Calculated properties

At the scalar-relativistic ωB97M-V level, an isolated pair of neutral Mn and Zn atoms (lowest electronic state found, relative to the separate atoms) (remark: not checked against measurements) shows an interatomic potential at 1.2 Å of 38.61 eV, an interatomic potential at 1.3 Å of 26.18 eV, an interatomic potential at 1.4 Å of 17.72 eV, an interatomic potential at 1.5 Å of 12.31 eV, an interatomic potential at 1.6 Å of 8.607 eV and an interatomic potential at 1.8 Å of 4.430 eV.
According to scalar-relativistic r²SCAN, a pair of neutral O and Ta atoms in vacuum (lowest state found, referenced to the free atoms) (remark: not checked against measurements) has an interatomic potential at 0.2 Å of 9171.2 eV, an interatomic potential at 0.25 Å of 5602.1 eV, an interatomic potential at 0.3 Å of 3634.4 eV, an interatomic potential at 0.35 Å of 2425.0 eV, an interatomic potential at 0.4 Å of 1664.6 eV and an interatomic potential at 0.45 Å of 1177.8 eV.
According to scalar-relativistic PBE0, a pair of neutral O and Bi atoms in vacuum (lowest state found, referenced to the free atoms) (remark: not checked against measurements; lacks spin-orbit coupling, which matters here) has an interatomic potential at 0.9 Å of 133.0 eV, an interatomic potential at 1 Å of 83.31 eV, an interatomic potential at 1.1 Å of 51.26 eV, an interatomic potential at 1.2 Å of 29.75 eV, an interatomic potential at 1.3 Å of 16.01 eV and an interatomic potential at 1.4 Å of 7.421 eV.
At the scalar-relativistic r²SCAN level, a pair of neutral Os and Au atoms in vacuum (lowest state found, referenced to the free atoms) (remark: not checked against measurements; lacks spin-orbit coupling, which matters here) shows an interatomic potential at 1.2 Å of 125.4 eV, an interatomic potential at 1.3 Å of 79.21 eV, an interatomic potential at 1.4 Å of 50.07 eV, an interatomic potential at 1.5 Å of 31.40 eV, an interatomic potential at 1.6 Å of 19.27 eV and an interatomic potential at 1.8 Å of 6.032 eV.
According to scalar-relativistic r²SCAN, an isolated pair of neutral Nb atoms (lowest electronic state found, relative to the separate atoms) (remark: not checked against measurements) has an interatomic potential at 1.3 Å of 37.11 eV, an interatomic potential at 1.4 Å of 20.03 eV, an interatomic potential at 1.5 Å of 9.556 eV, an interatomic potential at 1.6 Å of 3.381 eV, an interatomic potential at 1.8 Å of -2.234 eV and an interatomic potential at 2 Å of -3.443 eV.
At the scalar-relativistic LDA level, an isolated pair of neutral Cd and Ta atoms (lowest electronic state found, relative to the separate atoms) (remark: not checked against measurements; lacks spin-orbit coupling, which matters here) shows an interatomic potential at 1.8 Å of 8.245 eV, an interatomic potential at 2 Å of 3.181 eV, an interatomic potential at 2.2 Å of 0.851 eV, an interatomic potential at 2.4 Å of -0.239 eV, an interatomic potential at 2.6 Å of -0.670 eV and an interatomic potential at 2.8 Å of -0.769 eV.
At the scalar-relativistic CCSD(T) level, a pair of neutral H and F atoms in vacuum (lowest state found, referenced to the free atoms) (remark: not checked against measurements) shows an interatomic potential at 0.6 Å of 1.587 eV, an interatomic potential at 0.7 Å of -3.422 eV and an interatomic potential at 0.8 Å of -5.453 eV.
At the scalar-relativistic CCSD(T) level, a pair of neutral K and Fe atoms in vacuum (lowest state found, referenced to the free atoms) (remark: not checked against measurements) shows an interatomic potential at 0.2 Å of 9373.0 eV, an interatomic potential at 0.25 Å of 5849.9 eV, an interatomic potential at 0.3 Å of 3799.4 eV, an interatomic potential at 0.35 Å of 2544.6 eV, an interatomic potential at 0.4 Å of 1769.2 eV and an interatomic potential at 0.45 Å of 1277.7 eV.
At the scalar-relativistic ωB97M-V level, a pair of neutral Zn and Bi atoms in vacuum (lowest state found, referenced to the free atoms) (remark: not checked against measurements; lacks spin-orbit coupling, which matters here) shows an interatomic potential at 1.1 Å of 132.4 eV, an interatomic potential at 1.2 Å of 84.34 eV, an interatomic potential at 1.3 Å of 54.26 eV, an interatomic potential at 1.4 Å of 35.25 eV, an interatomic potential at 1.5 Å of 23.03 eV and an interatomic potential at 1.6 Å of 15.07 eV.
At the scalar-relativistic MP2 level, a single gas-phase pair of neutral Pd atoms (lowest state found, referenced to the free atoms) (remark: not checked against measurements) shows an interatomic potential at 1.6 Å of 12.62 eV, an interatomic potential at 1.8 Å of 3.788 eV, an interatomic potential at 2 Å of 0.542 eV, an interatomic potential at 2.2 Å of -0.121 eV and an interatomic potential at 2.4 Å of -0.350 eV.
According to scalar-relativistic r²SCAN, a pair of neutral S and Bi atoms in vacuum (lowest state found, referenced to the free atoms) (remark: not checked against measurements) has an interatomic potential at 0.3 Å of 7811.6 eV, an interatomic potential at 0.35 Å of 5285.8 eV, an interatomic potential at 0.4 Å of 3687.6 eV, an interatomic potential at 0.45 Å of 2633.4 eV, an interatomic potential at 0.5 Å of 1926.8 eV and an interatomic potential at 0.6 Å of 1104.7 eV.
According to scalar-relativistic PBE0, a pair of neutral Ge and Y atoms in vacuum (lowest state found, referenced to the free atoms) (remark: not checked against measurements) has an interatomic potential at 2.2 Å of -1.228 eV.
According to scalar-relativistic r²SCAN, a pair of neutral Tc and Pt atoms in vacuum (lowest state found, referenced to the free atoms) (remark: not checked against measurements) has an interatomic potential at 0.9 Å of 409.2 eV and an interatomic potential at 1 Å of 246.3 eV.
According to scalar-relativistic PBE0, a pair of neutral P and Hf atoms in vacuum (lowest state found, referenced to the free atoms) (remark: not checked against measurements) has an interatomic potential at 0.6 Å of 826.0 eV, an interatomic potential at 0.7 Å of 485.4 eV and an interatomic potential at 0.8 Å of 301.3 eV.
According to scalar-relativistic PBE0, an isolated pair of neutral Li and Ba atoms (lowest electronic state found, relative to the separate atoms) (remark: not checked against measurements) has an interatomic potential at 0.8 Å of 98.87 eV, an interatomic potential at 0.9 Å of 67.23 eV, an interatomic potential at 1 Å of 47.16 eV, an interatomic potential at 1.1 Å of 33.57 eV, an interatomic potential at 1.2 Å of 23.96 eV and an interatomic potential at 1.3 Å of 17.05 eV.
At the scalar-relativistic CCSD(T) level, an isolated pair of neutral Ti and La atoms (lowest electronic state found, relative to the separate atoms) (remark: not checked against measurements) shows an interatomic potential at 0.9 Å of 256.3 eV, an interatomic potential at 1 Å of 164.2 eV, an interatomic potential at 1.1 Å of 106.1 eV, an interatomic potential at 1.2 Å of 70.19 eV, an interatomic potential at 1.3 Å of 46.40 eV and an interatomic potential at 1.4 Å of 29.97 eV.